First-principles data

Formula  Case  Functional  Remark  Result
Sn(NMe2)4 adsorbed on bare α-quartz SiO2(0001), closed by siloxane bridges  coverage 0.70 per nm², intact  r²SCAN+rVV10  not checked against measurements  adsorption energy E_ads (negative = exothermic) -0.70 eV
HF/fluorinated α-Al2O3(0001) (15.3 bridging F nm⁻²)  undissociated, 0.73 molecules/nm²  r²SCAN+rVV10  not checked against measurements  adsorption energy E_ads (negative = exothermic) -0.16 eV
Ni(acac)2 adsorbed on Si-terminated NiSi2(111)  acac: acetylacetonate  optB88-vdW//rev-vdW-DF2  the same calculation in rev-vdW-DF2 missed its lab check  E_ads (negative if bound) -1.97 eV; formation energy ΔEf with respect to solid nickel and gaseous CH4, H2O and H2 8.82 eV
Hf(OMe)4 adsorbed on bare Mo(110)  undissociated, 0.89 molecules/nm²  rev-vdW-DF2  the same calculation in r2SCAN+rVV10 missed its lab check; counts from the monomer, though the vapour can be largely dimers  adsorption energy E_ads (negative = exothermic) -2.88 eV
SiH(NMe2)3 adsorbed on Si(100)-(2×1), with one NH2 and one H on each dimer, and every NH2 on the same side of the row  undissociated, 0.85 molecules/nm²  r²SCAN+rVV10  not checked against measurements  adsorption energy E_ads (negative = exothermic) -0.65 eV
InEt3 adsorbed on bare wurtzite ZnO(10-10)  undissociated, 0.75 molecules/nm²  r²SCAN+rVV10  not checked against measurements; partly dissociated, with a bond stretched by over 18%; at best metastable, as a reacted form is lower in r2SCAN+rVV10  adsorption energy E_ads (negative = exothermic) -2.33 eV
ethanoic acid adsorbed on an uncovered copper (111) surface  undissociated, 1.14 molecules/nm²  r²SCAN+rVV10  this method missed its lab check  adsorption energy E_ads (negative = exothermic) -0.67 eV
SiCl2/anatase TiO2(101) adsorption system with a bare substrate  undissociated, 0.86 molecules/nm²  r²SCAN+rVV10  not checked against measurements; the gap nearly closes, so it's sensitive to the cell and method  adsorption energy E_ads (negative = exothermic) -3.43 eV
N2 on an otherwise clean Ru(0001) surface  undissociated, 0.99 molecules/nm²  vdW-DF2  the same calculation in r2SCAN+rVV10 missed its lab check  adsorption energy E_ads (negative = exothermic) -0.47 eV
BCl3 on the bare Y2O3(111) surface, bixbyite structure  undissociated, 0.52 molecules/nm²  RPBE-D3//r²SCAN+rVV10  not checked against measurements; at best metastable, as a reacted form is lower in r2SCAN+rVV10  adsorption energy E_ads (negative = exothermic) -2.95 eV
HF adsorbed on β-Si3N4(0001) with 6.0 Si-H and 6.0 NH per nm²  coverage 0.67 per nm², intact  HSE06-D3//r²SCAN+rVV10  not checked against measurements  adsorption energy E_ads (negative = exothermic) -0.43 eV
GaMe3 adsorbed on chlorinated monoclinic HfO2(-111), with 2.3 terminal Cl and 6.9 bridging Cl per nm²  undissociated, 0.76 molecules/nm²  ωB97M-V//r²SCAN+rVV10  not checked against measurements  adsorption energy E_ads (negative = exothermic) -0.56 eV
adsorbed SiH3I on the Si-terminated (111) surface of C54-phase TiSi2 at a preadsorbed Si coverage of 15.4 atoms nm⁻²  A = 1.36 nm²  RPBE//rev-vdW-DF2  the same calculation in rev-vdW-DF2 missed its lab check on clean surfaces; the layer is metastable  E_ads (negative if bound) 0.19 eV
WBr4 adsorbate on W(110)  -  r²SCAN+rVV10//rev-vdW-DF2  the same calculation in rev-vdW-DF2 missed its lab check; some starts fell apart, so it may be short-lived  E_ads (negative if bound) -6.17 eV; formation energy with W(s), HBr(g) and H2(g) as reference states -6.56 eV
HMe-amd adsorbed on Si-terminated MnP-type RhSi(011) (axes b < a < c)  HMe-amd: N,N'-dimethylacetamidine  rev-vdW-DF2  this method missed its lab check  E_ads (negative if bound) -2.08 eV; formation energy w.r.t. CH4(g) + NH3(g) + H2(g) 2.46 eV
AlMe2Cl adsorbed on amorphous InGaZnO4 with 6.9 OH per nm²  undissociated, 0.86 molecules/nm²  r²SCAN+rVV10  not checked against measurements; one small patch, and a learned potential made the glass; counts from the monomer, though the vapour can be largely dimers; the surface is metastable, as it has a lower form; a bond of the surface opens  adsorption energy E_ads (negative = exothermic) -2.31 eV
CpH adsorbed on Si/Ti-terminated Ti5Si3(0001)  -  rev-vdW-DF2  this method missed its lab check; the program warned about an electronic state  E_ads (negative if bound) -2.26 eV; reaction energy of formation from gaseous CH4 and gaseous H2 3.74 eV
CH2F2 adsorbed on Rh(111)  -  optB88-vdW//rev-vdW-DF2  the same calculation in rev-vdW-DF2 missed its lab check  E_ads (negative if bound) -0.29 eV; formation energy w.r.t. HF(g) + CH4(g) + H2(g) 1.36 eV
atomic F adsorbate/Ir(211) system  -  RPBE//rev-vdW-DF2  the same calculation in rev-vdW-DF2 missed its lab check  E_ads (negative if bound) -3.79 eV; reaction energy of formation from gaseous HF and gaseous H2 -0.10 eV
MoCl5 adsorbed on hydroxylated m-ZrO2(-111), 4.5 bridging OH nm⁻²  undissociated, 0.75 molecules/nm²  ωB97M-V//r²SCAN+rVV10  not checked against measurements; a bond of the surface opens  adsorption energy E_ads (negative = exothermic) -3.57 eV
H2S on an initially clean (100) surface of TaC  undissociated, 0.78 molecules/nm²  RPBE  the same calculation in r2SCAN+rVV10 missed its lab check  adsorption energy E_ads (negative = exothermic) -0.24 eV
W(CO)6 on the fully Si–OH terminated 4H-SiC(0001) surface  undissociated, 1.02 molecules/nm²  r²SCAN+rVV10  not checked against measurements; an idealized termination  adsorption energy E_ads (negative = exothermic) -0.42 eV
RuCp2 adsorbed on bare In0.5Ga0.5As(110)  undissociated, 0.69 molecules/nm²  HSE06-D3//r²SCAN+rVV10  the same calculation in r2SCAN+rVV10 missed its lab check; the alloy is an ordered stand-in  adsorption energy E_ads (negative = exothermic) -0.93 eV
Si2H6* on NiSi(010) (Ni/Si termination, cell with b < a < c)  -  r²SCAN+rVV10//rev-vdW-DF2  the same calculation in rev-vdW-DF2 missed its lab check  E_ads (negative if bound) -1.11 eV; reaction energy of formation from gaseous SiH4 and gaseous H2 -0.99 eV